compound	symmetry	system	functional	remark	result
Na₂Pt(OH)₆	P-3	-	r2SCAN+rVV10 and r2SCAN	-	strongest infrared line 3538 cm-1; strongest infrared line's intensity 4455 km/mol; total infrared intensity 8834 km/mol; highest polar longitudinal frequency 3611 cm-1
LaBi3S6	P21/m	holes	r2SCAN with spin–orbit coupling	The undoped crystal's own electrons and holes change the coefficient by 10 μV/K or more up to 10¹⁸ per cm³ at 900 K, and the second set's often at heavier doping and lower temperature too. Those values hang on the gap, and on giving electrons and holes the same relaxation time. r2SCAN usually makes a gap too narrow. HSE06 gives these bands a gap of 1.32 eV	Seebeck coefficient at 900 K (doping 1e+18 per cm³) 417 μV/K; Seebeck coefficient at 900 K (doping 1e+19 per cm³) 513 μV/K; Seebeck coefficient at 900 K (doping 1e+20 per cm³) 321 μV/K; Seebeck coefficient at 900 K (doping 1e+21 per cm³) 130 μV/K
KMnP	P4/nmm	-	r²SCAN	-	rms displacement along one axis at 0 K (K) 0.061 Å; rms displacement along one axis at 0 K (Mn) 0.047 Å; rms displacement along one axis at 0 K (P) 0.052 Å
monoclinic InNbO₄	-	-	r²SCAN	-	mean linear thermal expansion at 300 K 4.4 ppm/K; mean linear thermal expansion from 300 to 1000 K 5.6 ppm/K; fully quasi harmonic thermal expansion at 300 K 4.4 ppm/K; mean Gruneisen parameter at 300 K 0.90; thermal pressure at 300 K 2.3 MPa/K; zero point swelling 0.58 % of volume
ZrGe	Pnma	-	r²SCAN	-	phonon energy below which half of the resistivity at 77 K lies 16 meV
ScNbSi₂O₈	I-4m2	conduction-band electrons	HSE06 with spin–orbit coupling	-	Seebeck coefficient at 600 K (doping 1e+18 per cm³) -773 μV/K; Seebeck coefficient at 600 K (doping 1e+19 per cm³) -575 μV/K; Seebeck coefficient at 600 K (doping 1e+20 per cm³) -377 μV/K; Seebeck coefficient at 600 K (doping 1e+21 per cm³) -185 μV/K
Sc₃C₄	P4/mnc	at 300 K	r²SCAN	-	frequency below which heat is carried in 100 nm grains (50%) 101 cm-1; frequency below which heat is carried in 100 nm grains (90%) 216 cm-1
NaGdSe₂	R-3m	at 300 K	r2SCAN+rVV10	-	median speed (heat carriers along the worst direction) 1.0 km/s; median lifetime (heat carriers along the worst direction) 12 ps